Calculated properties

[r2SCAN+U] Ga2SnV4O10F2 [#8] (remark: the magnetic order is undecided): magnetic moment = 0.21 Bohr magnetons per atom